DFT results

Within HSE06 hybrid DFT, O5Sr3Zn2 [Immm, no. 71] is found to have an E_form of -2.14 eV atom⁻¹.
CdCl4Nb [C2/m, no. 12] was studied in DFT-LDA, where its E_form equals -1.31 eV atom⁻¹.
Within GGA-PBEsol, GaMgO4Sc [Imma, no. 74] is found to have an E_form of -2.77 eV atom⁻¹.
Within BLYP, BaSrPtO3 [C2/m] (remark: doubtful: it includes the strain energy of another functional's geometry) is found to have an E_form of -2.29 eV atom⁻¹.
CuNiSn4 [P4/mmm, no. 123] was studied in DFT-LDA, where its E_form equals -0.12 eV atom⁻¹.
Within N12, Be2P3SbSi2 [C2, no. 5] is found to have an E_form of -0.20 eV atom⁻¹.
CsPZn [P-6m2, no. 187] was studied in r2SCAN meta-GGA, where its E_form equals -0.53 eV atom⁻¹.
ordered Cd0.5Zn0.5Te [P3m1, no. 156] was studied in r2SCAN meta-GGA (remark: doubtful: it includes the strain energy of another functional's geometry), where its E_form equals -0.27 eV atom⁻¹.
Within HSE06 hybrid DFT, NiCuAl2 [R3m] is found to have an E_form of -0.10 eV atom⁻¹.
Within DFT-LDA, K2AlH5 [P4/mmm] is found to have an E_form of -0.36 eV atom⁻¹.
rhombohedral Ba2BiO6Sb was studied in SevenNet-0 (machine-learned potential), where its E_form equals -2.09 eV atom⁻¹.
AlScY2 [P4/mmm, no. 123] was studied in MS-B86bl, where its E_form equals -0.18 eV atom⁻¹.
Within HSE06 hybrid DFT, NbRh4Sc [F-43m, no. 216] is found to have an E_form of -0.50 eV atom⁻¹.
Within r2SCAN-L, AuSn2 [Pnnm, no. 58] (remark: doubtful: it includes the strain energy of another functional's geometry) is found to have an E_form of -0.05 eV atom⁻¹. In experiments on AuSn2 (ε, orthorhombic, Pbca), the formation enthalpy is -42.5 kJ/mol, or -0.147 eV/atom.
MgCd2ZnTe4 [I-4] was studied in r2SCAN+D3(BJ) (remark: doubtful: it includes the strain energy of another functional's geometry), where its E_form equals -0.64 eV atom⁻¹.
Al2CuLiO4 [R-3m, no. 166] ((1+1) SL) was studied in HSE06 hybrid DFT, where its E_form equals -2.44 eV atom⁻¹.